## chromium cobalt silicide CrCoSi (Pnma, No. 62), (101) face, outermost layer CrSi, subsurface Cr
DFT (r2SCAN) results
average surface stress (f<sub>xx</sub> + f<sub>yy</sub>)/2 (positive in tension): -1.0 N/m

## NbAu intermetallic (Cmme, No. 67), (001) face, outermost layer Au, subsurface Nb
DFT (r2SCAN) results
average surface stress (f<sub>xx</sub> + f<sub>yy</sub>)/2 (positive in tension): 0.7 N/m

## manganese arsenide Mn<sub>3</sub>As<sub>2</sub> (C2/m, No. 12), (101) face, outermost layer As, subsurface As and 2 Mn
DFT (r2SCAN) results
average surface stress (f<sub>xx</sub> + f<sub>yy</sub>)/2 (positive in tension): 1.5 N/m

## Ba2YAg5S6 (C2/m), (10-1) surface, ending in Ag over Ag
DFT (r2SCAN) results
average surface stress (f<sub>xx</sub> + f<sub>yy</sub>)/2 (positive in tension): -0.5 N/m

## Ba2AgMoO6 (C2/m), (110) surface, ending in half a plane of Ag over BaO2
DFT (r2SCAN) results
average surface stress (f<sub>xx</sub> + f<sub>yy</sub>)/2 (positive in tension): -0.3 N/m

## SrSe2O5 (P-1), (001) surface, ending in O over Se
DFT (r2SCAN) results
average surface stress (f<sub>xx</sub> + f<sub>yy</sub>)/2 (positive in tension): 0.0 N/m

## cobalt vanadium silicide Co<sub>2</sub>VSi (Fm-3m, No. 225), (111) face, outermost layer a half layer of Si, subsurface Co
DFT (r2SCAN) results
average surface stress (f<sub>xx</sub> + f<sub>yy</sub>)/2 (positive in tension): 2.3 N/m

## SrPdPtBi<sub>2</sub> intermetallic (P2<sub>1</sub>/m, No. 11), (100) face, outermost layer Bi, subsurface SrPdBi
r2SCAN+rVV10 results
average surface stress (f<sub>xx</sub> + f<sub>yy</sub>)/2 (positive in tension): 1.3 N/m